Calculated properties

crystal  system  method  remark  preferred charge state with EF at the top of the valence band of orthorhombic Hf0.5Zr0.5O2 [e]  lowest-energy charge state with the Fermi level at the conduction-band minimum of orthorhombic Hf0.5Zr0.5O2 [e]
Hf substituting for Si near the interface of orthorhombic-phase Hf0.5Zr0.5O2(100) on amorphous SiO2  layer: amorphous SiO2, distance from interface 2: 1.2 Å, bonded atoms: 4 O  HISS  one site in one model; shallow levels aren't counted; its rebonding leaves an atom further out short of a bond  2  0.00